DFT results

1. Co2 Fe1 Mn1 Ni6 (Pm): LDA net spin moment 1.14 μB per atom
2. Ca1 Ni4 O8 (R-3m), -0.5% uniaxial strain along [0001]: HISS net spin moment 0.15 μB per atom
3. VO2(R): PBEsol+SOC net spin moment 0.33 μB per atom
4. Mn1 Ni4 Pt1 (Cmmm), -1.5% uniaxial strain along [100]: GGA-PBEsol net spin moment 1.00 μB per atom
5. F6 Fr1 Os1 (R-3m), -1% biaxial strain in the (10-10) plane: HSE net spin moment 0.38 μB per atom
6. Cr2 Pt3 (I4/mmm): r²SCAN (remark: doubtful: it relaxed to a cell whose proportions differ from the given one's by over 8%) net spin moment 1.37 μB per atom
7. Co1 In2 Sc3 (P4/mmm), +2.4% biaxial strain in the (110) plane: HSE net spin moment 0.11 μB per atom
8. Ca1 Cr1 La2 O6 (R-3): r²SCAN net spin moment 0.20 μB per atom
9. wolframite-type NiMoO4 (P2/c), -1.2% uniaxial strain along [100]: r²SCAN+rVV10 (remark: not the ground state) net spin moment 0.33 μB per atom
10. Ti2Co (I4/mmm): rev-vdW-DF2 net spin moment 0.06 μB per atom
11. Ag2MnSnSe4 (I-42m): r²SCAN net spin moment 0.62 μB per atom
12. Al1 Mn3 (Fm-3m): r²SCAN+SOC (remark: not the ground state; doubtful) net spin moment 2.48 μB per atom